As₅P, two-dimensional structure, +0.75% biaxial strain in its plane by hybrid DFT (HSE06) (remark: doubtful) => electron affinity (EA) 3.52 eV
LaY2Lu3O9 [Cm] by hybrid DFT (HSE06) => a-axis length 13.97 angstrom, unit-cell edge length b 3.487 angstrom, c-axis length 8.631 angstrom, ρ 7.891 g cm⁻³, ⟨d_NN⟩ 2.234 angstrom, lattice angle β of the conventional cell 99.37 degrees